MnFe3C4 [Pmm2, orthorhombic] by mBEEF => density of states within about 0.2 eV of the Fermi level 0.524 states/eV per atom
Ca2GeO4 [Ama2, orthorhombic], lattice fixed to that of Sr2GeO4 by DFT-LDA (remark: doubtful) => hole mass (harmonic mean over directions) 1.880 m_e
orthorhombic Bi2Se3 [Pnma, orthorhombic], +0.75% shear deformation between [010] and [001] by SG4 => theoretical band gap 0.93 eV [lab value: unstrained Bi2Se3 (tetradymite, R-3m): band gap = 0.27 eV (298 K)]
L12 Cu3Au [Pm-3m, cubic] by GGA-PBEsol => energy of formation -0.04 eV per atom [lab value: formation enthalpy = -26.8 kJ/mol (L12)]
LiNbS3 [R-3, rhombohedral] by MACE-MPA-0 (machine-learned potential) => energy of formation -0.97 eV per atom
AuSnSb [F-43m, cubic] by PET-OMAD-S (machine-learned potential) => volume 25.5 Å³ per atom
PtN2 [Pa-3, cubic], ε_biax = -1.6% in the (001) plane by GGA-PBEsol => energy relative to the unstrained cell 14.13 meV/atom, mean in-plane stress, positive in tension -15.23 GPa
Zr2MnIn [P4/mmm, tetragonal] by vdW-DF2 => volume 20.7 Å³ per atom
Au2ZnSiSeTe3 [P1, triclinic] by r²SCAN => mean electron mass 0.30 electron masses
Mo2VCr2N5 [R3m, rhombohedral] by GGA-PBEsol (remark: doubtful) => volume 9.1 Å³ per atom
Ta4Nb3 [P6/mmm, hexagonal], lattice fixed to that of Ta4V3 by PBEsol+DMFT => theoretical band gap 0.00 eV
Ta11Cr [Cmmm, orthorhombic] by N12 => density of states within about 0.4 eV of the Fermi level 1.246 states/eV per atom
In5C3P [P63mc, hexagonal] by r²SCAN => density 6.316 g/cm³, mean distance to the nearest neighbour 2.303 Å, lattice constant a 3.824 Å, lattice constant c 26.61 Å, mean distance from the P site to its 4 nearest neighbours 2.486 Å
PbAu2SiSe4 [I222, orthorhombic] by HSE => density 6.906 g/cm³, mean distance to the nearest neighbour 2.427 Å, lattice constant a 6.526 Å, lattice constant b 7.416 Å, lattice constant c 9.391 Å, mean distance from the Pb site to its 8 nearest neighbours 3.424 Å
Ti3Cu4SiGe [P-62c, hexagonal] by PET-OMAD-S (machine-learned potential) => energy of formation -0.43 eV per atom
RbKPb2As2 [P3m1] by PET-MAD-S 1.6 (machine-learned potential) => bulk modulus 24 GPa